First-principles data

compound; space group; case; functional; remark; result
scandium aluminum nitride (Sc9Al3N2); P-3m1; (10-11)-oriented surface, terminated by Sc6N2 over Sc3Al3; r2SCAN meta-GGA; -; work function 3.45 eV
YAl3N4; Cm; (010) surface, ending in YAl3N4 over YAl3N4, from the bulk band edges; r2SCAN meta-GGA; -; ionisation energy 4.01 eV
BiSbO3; Pnnm; (100)-oriented surface, terminated by Bi over Sb, from the bulk band edges; HSE06 hybrid DFT; -; electron affinity (EA) 1.63 eV
orthorhombic rhodium germanide; -; (001)-oriented surface, terminated by Ge over Rh; r2SCAN meta-GGA; -; outward relaxation of surface Ge atoms relative to the slab center -0.22 angstrom
LaCu2O4; I41/a; (211) surface, ending in Cu over O, from the bulk band edges; r2SCAN meta-GGA; -; electron affinity (EA) 4.36 eV
CsNO2 (cesium nitrite); P3_121; carbon substitutional on oxygen (C_O), atomic chemical potentials pinned by the products of host decomposition; r2SCAN with HSE06 band edges; further charges may be stable; defect formation energy ΔHD,q (q = 0, EF = EV) 6.44 eV
europium silicide (EuSi6); Cmcm; (001)-oriented surface, terminated by Eu over Si; r2SCAN meta-GGA; -; work function 2.20 eV
Si2N2O (disilicon dinitride oxide); -; interstitial helium (He_i) diffusion, orthorhombic, net charge 0; r2SCAN meta-GGA; this method missed its lab check; diffusion barrier along [0 0 1] 0.23 eV